4H-SiC, substitutional Tc impurity at the Si site (TcSi), quasi-cubic Si site, spin moment 2 μB in charge state +1 and 1 μB in charge state 0 by HISS (remark: such values missed their lab check) → vertical transition energy for radiative electron capture, initial charge state +1 1.58 eV, Franck-Condon photoionization energy for electron release from charge 0 2.13 eV, photon energy of vertical emission on hole capture at charge 0, if radiative 1.55 eV, vertical absorption energy for exciting a valence band electron to the defect at charge +1 2.10 eV
monoclinic HfO2 (space group P21/c), C on O's site next to interstitial H, on the O site with 3 Hf neighbours at a mean 2.08 Å, net spin 0 μB at charge +1 and 1 μB at charge 0 by HSE06 (remark: it has rearranged away from the named sites; a lower electronic state was found; one charge is never the lowest (negative U); the host also self-traps holes; such energies were too low in their lab check) → photon energy of vertical emission on hole capture at charge 0, if radiative 0.81 eV
diamond cubic Si (space group Fd-3m), Cl on Si's site, net spin 1 μB at charge +2 and 0 μB at charge +1 by DD-r2SCAN (remark: the spin is unsure; may be a broken-symmetry spin state; such values missed their lab check) → vertical transition energy for radiative electron capture, initial charge state +2 0.99 eV, Franck-Condon photoionization energy for electron release from charge +1 1.14 eV, vertical absorption energy for exciting a valence band electron to the defect at charge +2 0.16 eV
wurtzite AlN (space group No. 186), substitutional Si impurity at the N site (SiN), spin-polarized, total moment 2 μB at charge state +3 and 3 μB at charge state +2 by r²SCAN (remark: one charge is never the lowest (negative U); the spin is unsure; a lower electronic state was found; such energies were too low in their lab check) → vertical transition energy for radiative electron capture, initial charge state +3 1.87 eV, vertical absorption energy for exciting a valence band electron to the defect at charge +3 3.04 eV